We ran ωB97M-V/SMD//B3LYP-D4 on the second transition state in the aqueous cleavage of the W-O bond of WO2(OH)-OWO2OH (a cluster model of WO3) by HF (2 further explicit waters, etchant at 1 mol/L, a path on which the metal first binds the new group; at this point: 2 H transfers) and found that its W–O(leaving group) Wiberg bond index is 0.22, its IAO net charge q(W) of the central atom is 2.10 e and its IAO charge on the leaving O is -0.83 e.